oxidative addition CoH(PF$_{3}$)$_{3}$(g) + CH$_{3}$CH$_{2}$I(g) → CoH(C$_{2}$H$_{5}$)I(PF$_{3}$)$_{3}$(g); PBE0-D3(BJ)//ωB97X-D3(BJ) (remark: the same calculation in ωB97M-V missed its lab check on transition metals' reaction enthalpies; a species has a lower, rearranged form; the path may end in a higher isomer of the product; a species is a high-lying singlet, not what would really form); reaction enthalpy at 298 K -112.8 kJ/mol
Be-doped GaAlAs$_{2}$ (P-4m2, 3.12% of Ga sites substituted, 3.4×10²⁰ cm⁻³), chemically ordered alloy, periodic neutral impurities, r2SCAN lattice of the undoped host, spin-orbit coupling neglected; LAK on r2SCAN geometries (remark: the same calculation in HSE06 missed its lab check); calculated change in the band gap (undoped host with as many holes in jellium) 0.004 eV; rise of the absorption edge (undoped host with as many holes in jellium) 0.156 eV; optical effective mass (undoped host with as many holes in jellium) 0.484 m_e; unscreened plasma energy (undoped host with as many holes in jellium) 0.988 eV
niobium(IV) carbide (NbC) (Fm-3m), vacancy-mediated Cr diffusion, replacing niobium, with a niobium-site vacancy as its partner; optB86b-vdW on r2SCAN geometries; magnetic moment of Cr (at the transition state) 0.11 μB
gaseous Sb(OH)(OiPr)2, name: hydroxodiisopropoxoantimony; B2GP-PLYP-D3(BJ)//ωB97X-D3(BJ) (remark: not checked against measurements); vertical ionization energy 9.65 eV; adiabatic ionization energy 8.99 eV; adiabatic electron affinity 0.33 eV; anion vertical detachment energy 1.92 eV
ordered Hf$_{0.5}$Zr$_{0.5}$O$_{2}$ (Pc), pair made of Al substituting for Zr and N substituting for O, polar orthorhombic phase, Hf and Zr in alternate (001) planes, charge +1, spin 1/2, on the O site with 1 Hf and 2 Zr at a mean 2.11 Å, about C1 symmetry, nucleus: Zr with 7 O at 2.09 to 2.31 Å, 3.13 Å from the atom with the most spin; DD-PBE0 on HSE06 geometries; quadrupole coupling eQVzz/h of ⁹¹Zr 23.6 MHz; net spin on the atom (in its Voronoi cell) 0.008 electrons
gas-phase abstraction reaction of SiH$_{3}$N(CH$_{3}$)$_{2}$ with NH$_{2}$ to give SiH$_{3}$N(CH$_{2}$)(CH$_{3}$) and NH$_{3}$; PBE0-D3(BJ)//ωB97X-D3(BJ) (remark: the same calculation in ωB97M-V missed its lab check on activation energies); activation enthalpy at 298 K (from separated reactants, doublet path) -2.7 kJ/mol
F adsorbed on clean GaAs(110), coverage 17.7 nm⁻², reaction 1/2 F2(g) → F(surface), 1.35 nm^2 surface supercell; r2SCAN+rVV10 (remark: this method missed its lab check on metals; a rebuilt layer, which a real surface needn't reach); mean reaction energy (from zero up to this coverage) -3.44 eV; mean reaction energy (from 13.3 per nm² up to this coverage) -3.15 eV
rutile germanium oxide (P4$_{2}$/mnm), Cu substituting for Ge, charge 0, spin 3/2, about Cs symmetry, nucleus: Cu with 6 O at 1.90 to 1.98 Å, part of the defect and with the most spin; HSE06 (remark: transition-metal guests' couplings missed their lab check; much of the isotropic part may be the PAW potential's error; the orbital term is left out, and may be large); isotropic ⁶³Cu hyperfine coupling a -199 MHz
Fe-substituted AlN in the zinc blende structure, with a Fe cation site fraction of 4.17%, fully relaxed, single Al$_{46}$Fe$_{2}$N$_{48}$ SQS; HSE06 on r2SCAN+rVV10 geometries (remark: not checked against measurements); energy relative to the wurtzite phase 49.9 meV per formula unit
WF$_{6}$ on H-terminated Ge(110), all top-layer Ge dangling bonds capped by H, undissociated, 0.74 molecules/nm²; r2SCAN+rVV10 (remark: the gap nearly closes, so it's sensitive to the cell and method); deformation energy of the surface 0.00 eV; deformation energy of the adsorbate 0.00 eV; interaction energy of the deformed adsorbate and surface -0.25 eV; nonlocal dispersion term of the adsorption energy -0.17 eV
fluorinated m-HfO$_{2}$(-111) slab with F coverage of 18.3 nm⁻², one impact of a neutral 50 eV Ar atom, perpendicular incidence, target point 0.1 Å from the highest Hf, line 0.54 Å from F lying 1.8 Å above the top and 0.10 Å from Hf lying at the top, substrate at 0 K; RPBE on r2SCAN geometries (remark: not checked against measurements; one trajectory, not a mean); lasting energy change (of the relaxed slab and whatever left it, at rest, over the untouched slab and the free projectile) 7.28 eV
Ga$_{2}$O$_{3}$ (amorphous), O atom (bonded to 2 Ga at 1.77 to 1.79 Å), quenched sample no. 7, free of defects; r2SCAN with semicore states (remark: such values missed their lab check; a learned potential made the glass); quadrupole coupling C_Q of ¹⁷O -6.49 MHz
ruthenium aluminide (RuAl) (Pm-3m), vacancy-mediated Sb diffusion, from Sb_Ru plus V_Ru, ground-state pair has Sb moved to the Al sublattice, rich-limit chemical potentials from the elements or vanishing vacancy formation energy, competing compounds neglected; RPBE on r2SCAN geometries (remark: the same calculation in r2SCAN missed its lab check; may not be converged with the cell's size; an upper bound; diffusion in real samples may be far faster); activation energy of diffusion with equilibrium vacancies (Ru-rich) 3.67 eV; activation energy of diffusion with equilibrium vacancies (Al-rich) 2.40 eV
a-InZnO (In:Zn = 1:1), In atom (bonded to 4 O; to 5 O without the defect; 2.65 Å from the defect) at an O vacancy (charge 0; the missing O was bonded to 3 In; nearest metals In at 2.0 Å, In at 2.3 Å, In at 2.6 Å, Zn at 3.2 Å and Zn at 3.3 Å); HSE06 on r2SCAN geometries (remark: such values missed their lab check, which had only other elements; a learned potential made the glass; it may ionize in a larger cell); quadrupole coupling C_Q of ¹¹⁵In -125 MHz
a-InGaO (In:Ga = 1:5), O atom (neighbours Ga at 1.82 Å (which has 4 O), Ga at 1.89 Å (5 O), Ga at 1.89 Å (4 O); 3.89 Å from the defect) at interstitial H (charge -1; as H on metal; nearest metals Ga at 1.6 Å, Ga at 2.3 Å, Ga at 2.4 Å, Ga at 2.9 Å and In at 3.2 Å); HSE06 ΔSCF on r2SCAN geometries (remark: not checked against measurements; a learned potential made the glass; usually not the lowest form at this charge; without the cell's charged background, about 0.2 eV higher per unit of positive charge); core-level O 1s binding-energy shift (relative to its element's mean in the defect-free film) 0.07 eV
a-InGaO (In:Ga = 3:1), In atom (bonded to 5 O and 1 H; to 5 O without the defect; 2.03 Å from the defect) at interstitial H (charge -1; as H on metal; nearest metals In at 1.9 Å, In at 2.0 Å, Ga at 2.7 Å, In at 3.2 Å and In at 3.2 Å); LAK on r2SCAN geometries (remark: such values missed their lab check, which had only other elements; a learned potential made the glass; usually not the lowest form at this charge; includes a lasting rearrangement of the glass); quadrupole coupling C_Q of ¹¹⁵In -251 MHz
NbSi2 (P6222), free-standing 2.2 nm thick (0001) film, 10 atomic layers, 300 K, current along [11-20]; r2SCAN (remark: not checked against measurements); ballistic conductance per width (Fermi level shifted by -0.2 eV) 10.5 G₀/nm; ballistic conductance per width (Fermi level shifted by -0.1 eV) 10.9 G₀/nm; ballistic conductance per width (Fermi level shifted by +0.1 eV) 9.90 G₀/nm; ballistic conductance per width (Fermi level shifted by +0.2 eV) 9.43 G₀/nm
diffusion of the interstitial H along the Σ5 (310)[001] symmetric tilt grain boundary in fluorite NiSi2; RPBE (remark: not checked against measurements); migration barrier (along [001]) 0.59 eV; migration barrier (along [1-30]) 0.61 eV; migration barrier in the easiest direction minus the bulk's 0.41 eV; migration barrier in the easiest direction minus the bulk's, plus the segregation energy -0.67 eV
YAG (yttrium aluminum garnet), Cd substituting for Y; r2SCAN (remark: this charge state isn't settled); distance from the Cd atom to its nearest neighbour, O (charge +2) 2.25 Å; displacement of the Cd atom from the lattice site (charge +2) 0.31 Å
H out-diffusion at the Al-terminated (110) face of γ-TiAl, indices of the four-atom cell, 1.5 H atoms/nm², from its most stable site 2.15 to 5 Å deep to that up to 2.15 Å deep, no tunneling; RPBE + harmonic transition-state theory on rescaled rev-vdW-DF2 geometries and vibrations (remark: not checked against measurements); log10 of the rate constant in s⁻¹ (200 °C) 6.6; log10 of the rate constant in s⁻¹ (300 °C) 7.7; log10 of the rate constant in s⁻¹ (400 °C) 8.5
TiO$_{2}$:Y,Cl (α-PbO$_{2}$ structure, 1 Y_Ti and 1 Cl_O per cell of 16 f.u.), lowest in energy of the arrangements tried, cell shape and volume relaxed; HSE06 on r2SCAN+rVV10 geometries (remark: the same calculation in r2SCAN+rVV10 missed its lab check; the rutile cell can't hold a distortion that may lower it; the α-PbO2-type cell is partly reconstructed; these methods wrongly put other TiO2 phases below rutile; the α-PbO2-type cell's phonons weren't tested); energy relative to the rutile phase 2.2 meV per formula unit
CH$_{3}$ adsorbed on Si-terminated tetragonal MoSi$_{2}$(112) precovered with 4.0 PF$_{3}$ per nm², cell cross-section 1.24 nm^2; rev-vdW-DF2 (remark: the surface itself rearranges; the layer rearranges into a lower form than its reference; an adsorbed state may be short-lived; the layer has a lower arrangement that the search missed; the search may have missed a lower arrangement of the layer); shortest bond from adsorbate C to surface Si 1.90 Å; C-H bond length within the adsorbate 1.10 Å
the reaction Ti(C6H6)2(g) + 3/2 SiH3Cl(g) → TiSi(s) + 2 C6H6(g) + 1/2 SiHCl3(g) + 2 H2(g); ωB97M(2) with measured sublimation enthalpies and rev-vdW-DF2's formation energy of the solid (remark: the same calculation in ωB97M-V missed its lab check); reaction enthalpy at 298 K -1.84 eV
reaction Cu(P(CH3)3)(Cp)* → Cu(Cp)* + P(CH3)3* on Al-terminated θ-CuAl2(001) precovered with 16.4 H per nm², cell cross-section 1.83 nm^2; RPBE//rev-vdW-DF2 (remark: the surface itself rearranges; the layer rearranges into a higher form than its reference, and a lower one may exist; may include a further rebuilding of the surface; the reactant is unbound in this method, so this means little); activation barrier from the adsorbed reactant 0.42 eV